DFT results

monoclinic Sr3ZnBi (space group C2/m, No. 12) by r²SCAN+rVV10 => nearest neighbours (Zn–Zn) 2.64 Å, nearest neighbours (Sr–Zn) 3.10 Å, nearest neighbours (Sr–Bi) 3.40 Å
hexagonal GdNi4B (space group P6/mmm, No. 191) by r²SCAN => nearest neighbours (Ni–B) 2.03 Å, nearest neighbours (Ni–Ni) 2.47 Å, nearest neighbours (Gd–Ni) 2.87 Å